{"formula": "orthorhombic Na2PdSe2", "sg": "Cmc21, orthorhombic", "xc": "r²SCAN", "αe": 1.55, "electron polaron binding energy Ep [meV]": 34, "effective mass of the electron polaron [m_e]": 0.89, "Fröhlich coupling constant α for holes": 1.72, "hole polaron stabilization energy [meV]": 37, "polaron effective mass mp* (holes) [m_e]": 1.7}